Q: What does HISS give for a Ga dangling bond with two As and one O back-bond near the Al2O3/Ga-terminated GaAs(001) interface (0.8 Å into the GaAs from interface 1, the upper cation-terminated (001) face of GaAs against Al2O3, total charge 0, reaction: Ga-H → H in one of that atom's back bonds) (remark: one path at one site in one model; not checked against measurements)?
A: The forward activation energy is 2.10 eV, the Ea,rev is 0.38 eV and the reaction energy ΔEr (EFS − EIS) is 1.71 eV.

Task: estimate the r2SCAN-D4//ωB97X-D3(BJ) result for the gas-phase reaction HfCpCl3 + SiH3NHSiH3 → Hf(N(SiH3)2)CpCl2 + HCl (second reactant: a molecular model of an imide bridge; surface modeled: silicon nitride) (remark: not checked against measurements).
Answer: 298 K reaction enthalpy 69.3 kJ mol⁻¹

Q: What does r2SCAN+rVV10 give for NH2/NH-terminated a-Si3N4 with 6.9 HCl/nm² adsorbed (rearranged structure) (surface unit cell of 1.16 nm²) (remark: a rebuilt layer, which a real surface needn't reach; one patch of a glass that a learned potential made)?
A: The mean Bader charge before modification of surface Si bonded to 1 Cl of the added atoms is 3.20 e, the ⟨q_Bader⟩ after modification, surface Si coordinated by 1 added Cl is 3.18 e, the mean Si–N back-bond length before modification, for back bonds that stay intact, surface Si bonded to 1 of the added Cl is 1.720 Å and the dbb(Si–N), mean over intact back bonds, after modification, surface Si bonded to 1 added Cl is 1.713 Å.

Q: What does HSE06 on r2SCAN geometries give for an O atom (bonded to 2 In and 2 Zn; 2.84 Å from the defect) at an O vacancy (charge +2; the missing O was bonded to 1 Ga and 2 Zn; nearest metals Zn at 2.4 Å, Ga at 2.5 Å, Zn at 2.7 Å, Zn at 3.0 Å and Zn at 3.4 Å) in amorphous In-Ga-Zn oxide (In:Ga:Zn = 5:1:3) (remark: such values missed their lab check; a learned potential made the glass; includes a lasting rearrangement of the glass)?
A: The nuclear quadrupole coupling constant C_Q of ¹⁷O is -1.64 MHz.

Task: estimate the HSE06 on r2SCAN geometries result for an O atom (bonded to 3 In; 2.78 Å from the defect) at an O vacancy (charge 0; the missing O was bonded to 3 In and 1 Zn; nearest metals Zn at 1.7 Å, In at 2.1 Å, In at 2.1 Å, In at 2.6 Å and In at 3.5 Å) in amorphous In-Ga-Zn oxide (In:Ga:Zn = 2:1:1) (remark: such values missed their lab check; a learned potential made the glass).
Answer: nuclear quadrupole coupling constant C_Q of ¹⁷O 6.43 MHz

Q: What does PBEsol give for the 180-degree domain wall lying in (010) in ferroelectric Pca21 ZrO2 (with the tetragonal pattern reversed and the polar layers shifted by half a cell, strained across the polar axis by +3% along a and 0% along b) (remark: not checked against measurements; the path didn't fully converge)?
A: The barrier to translate the whole wall by one step with each O remaining in its original cation tetrahedron is 324.7 mJ/m².

Q: What does optB88-vdW//rev-vdW-DF2 give for the reaction between surface-bound IrCl(CO)3 and SiH3 yielding Ir(CO)3 and SiH3Cl adsorbates on the Si-terminated (011) face of IrSi (axes chosen so that b < a < c) (remark: this method puts whole depositions too far uphill)?
A: The reaction energy for separately adsorbed reactants and products is 0.77 eV.

Task: estimate the CCSD(T)//ωB97X-D3(BJ) result for gaseous ZrOI2 (name: diiodooxozirconium) (remark: not checked against measurements; probably a little low, as the bonds to iodine come out too short).
Answer: E(neutral) − E(anion) with both at the neutral equilibrium geometry 2.05 eV and vertical photodetachment energy of the anion 2.27 eV

Task: estimate the one-shot HSE06 on r2SCAN+rVV10 orbitals and geometries result for an isolated MgO(210) slab of 19 cation planes built from the B1 (Fm-3m) phase (clean surface) (remark: not checked against measurements).
Answer: surface formation energy (mean of both faces) 1.74 J m⁻² and energy relative to the bulk rock salt (Fm-3m) phase 223.9 meV per cation

Q: What does r2SCAN+rVV10//rev-vdW-DF2 give for the (10-10) Pd2Si surface [P-62m, hexagonal] (outer planes as cut: Si/Pd/Pd2Si/Pd at depths of 0.0/0.4/1.9/3.4 Å) (remark: not checked against measurements)?
A: The surface formation energy (at mid-range chemical potentials) is 2.16 J m⁻².

Q: What does r2SCAN on HSE06 geometries give for a Va_Ga center in monoclinic Ga2O3 (charge -2, spin 1/2, on the Ga site with 4 O at a mean 1.84 Å, about Cs symmetry, nucleus: Ga with 4 O at 1.83 to 1.87 Å, 4.29 Å from the atom with the most spin) (remark: the state is in doubt; the isotropic part lacks core polarization; in a test radical the isotropic part was over 25% off the all-electron value)?
A: The A_iso(⁶⁹Ga) is -5.84 MHz and the axial hyperfine coupling constant b of ⁶⁹Ga (with A∥ = a + 2b) is 0.42 MHz.

Task: estimate the r2SCAN+rVV10 result for CF2 adsorbed on 4H-SiC(0001), with one OH on each top Si atom (coverage 1.02 per nm², intact) (remark: an idealized termination; at best metastable, as a reacted form is lower in r2SCAN+rVV10).
Answer: closest-contact distance between adsorbate C and surface H atoms not bonded to each other 1.84 Å and largest change in carbon-fluorine bond length on adsorption -0.002 Å

Q: What does one-shot HSE06 on r2SCAN+rVV10 orbitals and geometries give for a free-standing (001) film of 6 cation layers cut from tetragonal (P42/nmc) Hf0.5Zr0.5O2 (indexed on a 3.6 × 3.6 × 5.2 Å cell, Hf and Zr in alternate planes, with 1 H2O taken up on each face per 26 Å² cell) (remark: the same calculation in r2SCAN+rVV10 missed its lab check; the film left that phase as it relaxed, and what it became depends on the search)?
A: The [E(slab + n H2O) − E(bare slab) − n E(H2O)]/n is -1.804 eV.

Q: What does PBEsol give for the band of the O-H stretch of OH bonded to Si (3 modes per cell) at the reacting site before the step O-H* + HfCl4 → O-HfCl3* + HCl on OH/H-terminated Si(100)-(2×1) (one of each per dimer, all OH on the same side of the dimer row) (1.2 nm² supercell)?
A: The harmonic vibrational frequency (intensity-weighted average) is 3675 cm⁻¹.

Task: estimate the r2SCAN+rVV10 result for t-HfO2:Sm (P42/nmc) with 18.8% Sm on the cation sublattice and 4.69% charge-compensating V_O on the O sublattice (σ = 0, single SQS configuration, Hf26Sm6O61) (remark: the tetragonal cell is distorted, and is tetragonal only on average; the cell is held, and may deform if free; nearer to cubic than to tetragonal).
Answer: average Z*_Born(Sm) 4.07 e, average Z*_Born(Hf) 5.22 e and average Z*_Born(O) -2.63 e

Task: estimate the r2SCAN+rVV10 result for Ta2/W(110) (lowest-energy isomer identified, without surface reaction) (remark: this method missed its lab check).
Answer: binding energy per atom relative to isolated adatoms (positive = bound) 0.21 eV, ΔE for detaching one adatom to infinite separation on the surface 0.43 eV, energy per atom above the bulk-metal reference 0.70 eV and Eb = (E_slab + n E_atom − E_cluster/slab)/n 7.60 eV